compound & space group & system & method & remark & result \\
\hline
Zr$_{4}$Co$_{7}$Ge$_{6}$ & Im$\bar{3}$m & - & TPSS & - & density of states within about 0.4 eV of the Fermi level 0.566 states/eV per atom \\
Re3ZrS4Te4 & R3m & - & BEEF-vdW & - & density of states within about 0.4 eV of the Fermi level 0.450 states/eV per atom \\
Zr2V4TaMoGe4 & I4mm & on the lattice of Zr2Ti4TaMoGe4 & optB88-vdW & - & density of states within about 0.4 eV of the Fermi level 0.599 states/eV per atom \\
Y$_{4}$BSeS$_{2}$ & Cmmm & - & N12 & - & density of states within about 0.4 eV of the Fermi level 0.301 states/eV per atom \\
FeSb$_{2}$O$_{6}$ & P4$_{2}$/mnm & - & TM & - & density of states within about 0.4 eV of the Fermi level 0.147 states/eV per atom; spin polarisation near the Fermi level -83.41 %; largest spin moment on one atom 3.657 μB \\
MnFe$_{4}$Pt$_{3}$ & Pm & +2% (001) biaxial strain & rMS-RPBEl & - & density of states within about 0.4 eV of the Fermi level 0.731 states/eV per atom; largest spin moment on one atom 3.407 μB \\
LuCu6Se8 & Fm-3m & - & SCAN & - & density of states within about 0.4 eV of the Fermi level 0.324 states/eV per atom \\
Mg4NiPtS8 & C2/m & +0.8% uniaxial strain along [100] & DFT (r2SCAN) & doubtful: the average over energy may be far from the value at the Fermi level itself, and can even change the other way & density of states within about 0.4 eV of the Fermi level 0.320 states/eV per atom \\